According to r2SCAN+U, SnTaV2O8 [Cmmm] has a Vzz(Sn) of -9.40 ×10²¹ V/m², a Sn quadrupolar asymmetry parameter ηQ of 0.78, a Vzz(Ta) of 18.5 ×10²¹ V/m², a Ta quadrupolar asymmetry parameter ηQ of 0.51, a magnitude of the Ta quadrupole coupling constant of 1414 MHz and a max. NQR freq. (Ta) of 295 MHz. At the r2SCAN+U level, AlCuNa2F7 [Imma] shows a magnetic moment per atom of 0.00 μ_B/atom. According to r²SCAN, zinc metatitanate [R-3c] has a hole effective mass mh* in the (001) plane of 1.6 mₑ and a m*h,∥c of 2.7 mₑ. At the r²SCAN level, Ba3Zn2NpO9 [P-3m1] shows a cell volume per atom of 14.2 Å³ per atom. According to r²SCAN, AlCr2 [P-3m1] has a cell volume per atom of 13.5 Å³ per atom. At the r²SCAN level, Au2PtMg3Sc3 [P-62m] shows an interband contribution to ε2 at 0.5 eV of 78, an interband contribution to ε2 at 0.75 eV of 61, an interband contribution to ε2 at 1 eV of 26, an interband contribution to ε2 at 1.25 eV of 24, an interband contribution to ε2 at 1.5 eV of 24 and an interband contribution to ε2 at 2 eV of 12. At the r²SCAN level, ScCrS3 [R-3] shows a μ_Sc of 0.04 μ_B, a μ_Cr of 2.75 μ_B and a μ_S of -0.04 μ_B. According to r²SCAN, Cu3Pt7 [C2/m] has an average Bader volume per Pt atom of 16.1 Å3 and an average Bader volume per Cu atom of 10.1 Å3. At the r²SCAN level, Pt2Rh4Mg2B [I4/mmm] shows an average Bader volume per Mg atom of 5.2 Å3, an average Bader volume per Rh atom of 17.4 Å3, an average Bader volume per Pt atom of 20.2 Å3 and an average Bader volume per B atom of 5.3 Å3. According to r²SCAN, RhMn2Sc3Ge3 [Amm2] has a maximum sphere-projected spin moment of 3.64 μ_B and an energy of the lowest competing magnetic order relative to the lowest altermagnetic order of -29 meV per magnetic atom. At the r²SCAN level, Bi2YbO4Br [P4/mmm] shows a me* (∥ ab) of 23 mₑ. At the r²SCAN level, Sc2CoNiGa10 [P4/mmm] shows a cell volume per atom of 15.8 Å³ per atom. According to r²SCAN, Pb2CuB2O6 [P21/c] has a b-axis hole mass mh,b of 3.8 mₑ, a mh* (5° from c*) of 4.2 mₑ and a hole effective mass at 5° from the a axis of 15 mₑ. According to r²SCAN, TaNb2Rh5 [Pbam] has a magnitude of the Nb quadrupole coupling constant of 6.73 MHz and a max. NQR freq. (Nb) of 1.08 MHz. At the r²SCAN level, CePd3As2 [C2/m] shows a log-log slope of magnetic moment versus volume of 0.64 and a bulk modulus (K) of 123 GPa. According to r²SCAN, pyrochlore ruthenate Ru2Eu2O7 has a modulus of elasticity in shear of 85.3 GPa, a Young's modulus of 221 GPa, a lateral contraction ratio ν of 0.30, a volumetric mass density of 7.53 g cm⁻³, a bulk modulus (K) of 181 GPa and a universal anisotropy index (5G_V/GR + KV/KR − 6) of 0.02.